DFT results

PrRe₄Si₂ (#65), (010) surface
functional: r²SCAN
E_surf: 1.6 J/m2

rutile niobium dioxide, (100) surface
functional: r²SCAN
E_surf: 1.2 J/m2

Ti₂TaB₄ (#44), (001) surface
functional: r²SCAN
E_surf: 3.3 J/m2

Sn3AsTe2 (P-3m1), (0001) surface
functional: GGA-PBEsol
E_surf: 0.4 J/m2

RbHg₂GaO₄ (#86), (110) surface
functional: r²SCAN
E_surf: 0.1 J/m2

CaSc₃V₂Mo₂C₈ (#156), (0001) surface
functional: GGA-PBEsol
E_surf: 1.8 J/m2

AlBN2 (I-42d), (103) surface
functional: r²SCAN
E_surf: 2.4 J/m2

Mo₄N₃H (#194), (20-21) surface
functional: GGA-PBEsol
E_surf: 2.5 J/m2